surface-chlorinated monoclinic HfO₂(1̄11) (Cl coverage: 9.2 atoms/nm²), ligand transfer Cl* + H(Me2amd) → Me2amd* + HCl (Me2amd = N,N'-dimethylacetamidinate), which hands Me2amd to a top Hf atom (originally bonded to 4 O and 3 Cl), 1.31 nm² slab cell by ωB97M-V//r2SCAN+rVV10 (remark: not checked against measurements; a far lower form of the product probably exists; a surface atom is also pulled from its site; includes a rearrangement after desorption; includes the strain of a crowded layer; the product has a lower form) => desorption energy of the gaseous product -0.15 eV
α-cristobalite SiO2(101) with 4.9 single silanols per nm², Se atom (in C3H9ClSbSeSi; bonded to Si and Sb; accepting an H bond from O) of the adsorbed product of the step O-SbCl2* + Se(SiMe3)2 → O-SbCl(Se(SiMe3))* + SiMe3Cl (earlier: SbCl3 binds at O-H and loses Cl as HCl), coverage 0.61 per nm² by r2SCAN on r2SCAN+rVV10 geometries (remark: the product may have lower forms; less sure, as electrons probably drifted into a level that the hole pulls down) => Bader charge of Se (with the core hole, counting its charge) -0.54 e, adsorbate's gain of Bader electrons with the core hole (which overstates the charge transfer) 0.15
monoclinic ZrO2 (P21/c), interstitial O, charge -2, C1 symmetry, atom: the defect's O, with 3 Zr and 4 O as neighbours by HSE06 at r2SCAN's lattice => single-atom (Einstein) wavenumber (stiffest axis, with all other atoms held, 72-site cell, one k-point) 562 cm-1
Co(CH₂CHCH₂)(CO)₃ on Co/Si-terminated CoSi(100) in the presence of preadsorbed CH₃ (5.1 × 10¹⁴ cm⁻²), slab cell with a surface area of 1.56 nm² by RPBE//rev-vdW-DF2 (remark: the same calculation in rev-vdW-DF2 missed its lab check on clean surfaces) => adsorption energy (negative if bound) 0.89 eV
F⁻-assisted Si–Ge bond oxidation by H₂O₂ in water for the SiH(GeH₃)(OH)-GeH₃ cluster model of SiGe, 3 extra waters included explicitly, relative to the preassociated etchant at 1 M, multistep oxidation path by PBE0-D3(BJ)/SMD//B3LYP-D4 (remark: this method missed its lab check) => Gibbs energy of the reactant complex relative to the separated reactants (25 °C) 4.4 kJ/mol, Gibbs energy of the first transition state relative to the separated reactants (Si-O forms and H transfer, 25 °C) 59.1 kJ/mol, Gibbs energy of the intermediate relative to the separated reactants (adduct, 25 °C) 50.3 kJ/mol, Gibbs energy of the second transition state relative to the separated reactants (Ge-O forms, Si-Ge breaks, O-O breaks and 2 H transfers, 25 °C) 55.5 kJ/mol, Gibbs energy of the product complex relative to the separated reactants (25 °C) -425.8 kJ/mol
gas-phase ion-pair formation e⁻ + ScCl3(NMe3) → ScCl3⁻ + NMe3⁺ + e⁻ by r2SCAN-D4//ωB97X-D3(BJ) (remark: not checked against measurements) => thermochemical threshold energy at 0 K 7.44 eV
La atom dissolved interstitially in amorphous Ta₃N₅, charge state q = +3, electron chemical potential at midgap, average over the cells' most stable sites by DD-PBE0 on r2SCAN geometries (remark: not checked against measurements; a learned potential made the glass) => solution energy (against a free La atom) -10.06 eV
monolayer MoTe₂ with an adsorbed Au_2 cluster, without surface reaction by HSE06+D3(BJ)//r2SCAN+rVV10 (remark: the same calculation in r2SCAN+rVV10 missed its lab check) => energy of the heaped or upright form less the flat-lying form 0.03 eV
the aqueous cleavage of the Zr-O bond of Zr(OH)3-OZr(OH)3 (a cluster model of ZrO2) by H3PO4, 3 further explicit waters, etchant at 1 mol/L, a path on which the metal first binds the new group by r2SCAN-D4/SMD//B3LYP-D4 (remark: this method missed its lab check; the change with temperature is unreliable; the metal has fewer neighbors than in many solids, so may react far more easily than its film; the metal may hold too few waters; ωB97M-V's barriers on metals are below measured ones; forms with a further bridge, which can be much lower, were left out) => log10 of the Eyring rate per bond in s⁻¹ (80 °C, 1 mol/L of etchant) 5.6, log10 of the Eyring rate per bond in s⁻¹ (160 °C, 1 mol/L of etchant) 7.0
C out-diffusion at Al-terminated Al₃Ti(110), carbon at 1.4 atoms per nm², moving from its lowest energy minimum at depths of 2.15 to 5 Å to its lowest at depths up to 2.15 Å by RPBE + harmonic transition-state theory on rescaled rev-vdW-DF2 geometries and vibrations (remark: not checked against measurements; a whole plane shifted sideways, so it may depend on the slab's size) => log10 of the rate constant in s⁻¹ (200 °C) -5.8, log10 of the rate constant in s⁻¹ (300 °C) -2.5, log10 of the rate constant in s⁻¹ (400 °C) -0.1
2-atom Co cluster on the bare bixbyite In₂O₃ (111) facet, lowest-energy configuration found, surface reaction allowed by rev-vdW-DF2 (remark: the same calculation in r2SCAN+rVV10 missed its lab check; it reacts with the surface, and a lower structure may well be missing) => binding energy per atom against isolated adatoms (positive if bound) 0.07 eV, energy per atom relative to the bulk metal 1.45 eV, binding energy per atom against free atoms (positive if bound) 3.72 eV
Nb3B4 (Immm) by HSE06 (remark: not checked against measurements) => ballistic conductance per area (across the (001) plane) 0.608 ×10¹⁵ S/m², ballistic conductance per area (across the (100) plane) 0.801 ×10¹⁵ S/m², ballistic conductance per area (across the (010) plane) 0.709 ×10¹⁵ S/m², ballistic conductance per area (across the (110) plane) 0.719 ×10¹⁵ S/m², ballistic conductance per area (across the (101) plane) 0.794 ×10¹⁵ S/m², ballistic conductance per area (across the (011) plane) 0.704 ×10¹⁵ S/m²
the reaction HCOOH* → COOH* + H* on Mo(110) precovered with 1.7 C6H6 per nm², 1.75 nm² cell by rev-vdW-DF2 (remark: not checked against measurements) => reaction energy (each species adsorbed separately) -0.50 eV
β-gallium(III) oxide (#12), Au replacing Ga, charge-neutral defects at octahedral gallium sites, mean over crystal directions by HSE06 (partly with r2SCAN force constants) + T-matrix and Boltzmann transport (remark: the same calculation in r2SCAN missed its lab check) => threshold defect concentration (lowering the lattice thermal conductivity at 300 K by 10%) 4.5e+19 cm⁻³, threshold defect concentration (lowering the lattice thermal conductivity at 300 K by 50%) 7.5e+20 cm⁻³
near-interface Ge vacancy in SiO₂/Si₀.₇₅Ge₀.₂₅(110) (Si₀.₇₅Ge₀.₂₅ pseudomorphic to Si), at a depth of 8.7 Å in the Si₀.₇₅Ge₀.₂₅ from interface 1, with 2 Ge + 2 Si as nearest neighbors by HSE06 (remark: one site in one model) => net spin moment (charge state +2) 0.00 μB, shortest distance across the vacancy, Si-Ge (charge state +2) 3.89 Å
elementary step AlHI₂* → AlHI* + I* on the Al/Cu-terminated θ-CuAl₂(101) surface by rev-vdW-DF2 (remark: this method missed its lab check) => activation barrier from the adsorbed reactant 0.00 eV, energy of the transition state relative to the gas-phase reactant -1.75 eV
non-crystalline In–Ga–Zn oxide with [In]:[Ga]:[Zn] = 2:3:1, O atom (bonded to 3 In and 1 Zn; to 2 In and 1 Zn without the defect; 3.98 Å from the defect) at interstitial H (charge +1; as a hydroxyl; nearest metals Ga at 2.4 Å, In at 2.5 Å, Ga at 2.5 Å, Ga at 2.8 Å and Ga at 3.0 Å) by LAK on r2SCAN geometries (remark: such values missed their lab check; a learned potential made the glass; includes a lasting rearrangement of the glass) => quadrupole coupling C_Q of ¹⁷O -1.98 MHz
ordered Sc₀.₁₂₅Al₀.₈₇₅N (#8), Pb replacing Al, chemically ordered alloy, 2a site, 4 N neighbors, mean bond length 1.91 Å by HSE06 (remark: spin-orbit coupling matters here, and is left out; a charge may not be stable; the host's gap may be too narrow; this method missed its lab check) => transition level above valence band (+1/0) 3.15 eV, transition level below conduction band (+1/0) 2.19 eV, transition level above valence band (0/-1) 3.37 eV, transition level below conduction band (0/-1) 1.97 eV, transition level above valence band (-1/-2) 5.16 eV, transition level below conduction band (-1/-2) 0.18 eV
amorphous Ga-Zn oxide (Ga:Zn = 5:1), Ga atom (with a share of the trapped electrons; neighbours O at 1.88, 1.92 and 1.95 Å; nearest metal Ga at 2.49 Å; 4.66 Å from the defect) at interstitial H (charge -1; as a hydroxyl; nearest metals Ga at 2.4 Å, Ga at 2.5 Å, Ga at 2.6 Å, Ga at 2.6 Å and Ga at 2.9 Å) by r2SCAN ΔSCF (remark: not checked against measurements; a learned potential made the glass; metals trap two of the electrons; includes a lasting rearrangement of the glass; without the cell's charged background, about 0.2 eV higher per unit of positive charge) => core-level Ga 2p binding-energy shift (relative to its element's mean in the defect-free film) -0.16 eV
Rh(100) surface reaction step Al(CH₃)₃Cl(s) + Rh(PF₃)₂(s) → Rh(CH₃)(PF₃)₂(s) + Al(CH₃)₂Cl(s), with (s) denoting an adsorbed surface species by r2SCAN+rVV10//rev-vdW-DF2 (remark: this method puts whole depositions too far uphill; a ligand is bound by another atom than usual; a bond is so stretched that an adsorbate may be little more than its pieces) => reaction energy (each species adsorbed separately) -1.44 eV
unsaturated bond on a Ga atom bonded to three N atoms, close to the interface of SiO₂ on the polar faces of GaN, 0.7 Å into the GaN from interface 1, the Ga face, (0001), of GaN against SiO2, total charge 0, reaction: Ga• + HCl → Ga-Cl + H by r2SCAN+rVV10 (remark: one path at one site in one model; the released atom ends up bonded, not free; an end point may not be fully relaxed; the climb out of an intermediate well exceeds this barrier; more than one step, with one saddle converged; not checked against measurements) => reverse barrier 0.27 eV
p(2×2) asymmetric-dimer reconstruction of clean Si(100), C atom (bonded to 3 H and C; one of 6 alike) of intact adsorbed SiH2(NHtBu)2, adsorbed at a surface density of 0.42 × 10¹⁴ per cm² by r2SCAN ΔSCF on r2SCAN+rVV10 geometries (remark: its lab check passed, but had no case like this; at best metastable, as a reacted form is lower) => core-level C 1s binding energy (from the vacuum level of the adsorbate-free surface, calibrated to one measured line) 289.62 eV
amorphous oxide of Ga and Zn in the atomic ratio 1:2, Zn atom (bonded to 4 O; 3.43 Å from the defect) at interstitial H (charge +1; as a hydroxyl; nearest metals Zn at 2.2 Å, Ga at 2.5 Å, Zn at 2.5 Å, Zn at 2.9 Å and Ga at 3.0 Å) by r²SCAN (remark: not checked against measurements; a learned potential made the glass; without the cell's charged background, about 0.2 eV higher per unit of positive charge; with the core hole its sign may differ) => initial-state Zn 1s binding-energy shift (relative to its element's mean in the defect-free film) 0.36 eV, initial-state Zn 1s binding-energy shift (relative to the same atom without the defect) 0.13 eV
Al-adatom-stabilized clean AlN(0001̄)-(2×2) surface, reaction NH2N(CH3)2(g) → NH2* + N(CH3)2* (dissociative adsorption; NH2 goes to the N rest atom and N(CH3)2 to the Al adatom) at an adatom and the nearest rest atom (bare Al and bare N), in-plane supercell area 1.00 nm² by r2SCAN+rVV10 (remark: a state may be no true minimum) => zero-point correction to the reaction energy (from the separated reactants to the product) -0.02 eV
the gas-phase dissociative ionization e⁻ + VCl3(NiPr2) → VCl2(NiPr2) + Cl⁺ + 2 e⁻ by B2GP-PLYP-D3(BJ)//ωB97X-D3(BJ) (remark: not checked against measurements; spin-contaminated) => thermochemical threshold energy at 0 K 15.58 eV
a-ZrO₂ on a-Al₂O₃, O atom (bonded to 3 Zr at 2.05 to 2.11 Å; 2.3 Å from the defect's centre; 1.6 Å into the amorphous ZrO2 from the interface) at an O vacancy (charge -1; spin moment 1 μB; 1.9 Å into the amorphous ZrO2 from the interface) in a stack by r2SCAN ΔSCF on HSE06 geometries (remark: atoms' shifts narrowly missed their lab check; one small model of the interface; the mean of any spin-split line) => core-level O 1s binding-energy shift (relative to the mean line inside the amorphous ZrO2 without the defect) -0.02 eV
BCl₃ on unpassivated GaP(110), molecularly adsorbed at 0.80 per nm² by rev-vdW-DF2//r2SCAN+rVV10 (remark: the same calculation in r2SCAN+rVV10 missed its lab check) => adsorption energy (negative if bound) -1.31 eV
P63mc ZnO containing 2.6×10²¹ cm⁻³ of Hf_Zn substitutional defects (6.25% of Zn sites), neutral impurities periodically arranged on sites of 3m symmetry, undoped crystal's r2SCAN cell dimensions, no spin-orbit interaction by r²SCAN (remark: the same calculation in HSE06 missed its lab check; another form is close in energy, and other methods may prefer it; the Fermi level is uncertain) => Fermi level above the valence band edge 3.294 eV, rise of the absorption edge 2.407 eV
tantalum monocarbide (TaC) (#225), Rh diffusion via vacancies, C-site substitutional–vacancy pair, vacancy also on the C site by r²SCAN (remark: not checked against measurements) => solute-vacancy binding energy (positive if they attract) 0.11 eV
Zn at the Rh(111)/α-Al₂O₃(0001) coincidence interface with Al-terminated α-Al₂O₃, lowest-energy site, one solute atom per 0.75 nm², 3:1 surface unit cell match, twist angle 30°, Al₂O₃ strain -2.2% and -2.2% by r²SCAN (remark: an idealized interface, with no sites tried inside the Al2O3; the host has moments that may be an artifact) => shortest Zn-Rh distance from the solute 2.65 Å, Bader charge of the Zn solute 0.55 e, Voronoi volume of the Zn solute 13.5 Å³
indium(III) phosphide (InP), Ti replacing In, in the q = +1 charge state by r²SCAN => Bader charge of P (mean over 4 atoms 2.4 Å from the defect's centre) -0.98 e, Bader charge of In (mean over 12 atoms 4.2 Å from the defect's centre) 0.82 e
amorphous Ga-Zn oxide (Ga:Zn = 1:1), O atom (bonded to 4 Zn; 3.91 Å from the defect) at interstitial H (charge -1; as H on metal; nearest metals Ga at 1.5 Å, Zn at 2.8 Å, Zn at 2.9 Å, Ga at 3.1 Å and Ga at 3.2 Å) by r²SCAN (remark: not checked against measurements; a learned potential made the glass; usually not the lowest form at this charge; without the cell's charged background, about 0.2 eV higher per unit of positive charge; with the core hole its sign may differ) => initial-state O 1s binding-energy shift (relative to its element's mean in the defect-free film) -0.07 eV, initial-state O 1s binding-energy shift (relative to the same atom without the defect) -0.51 eV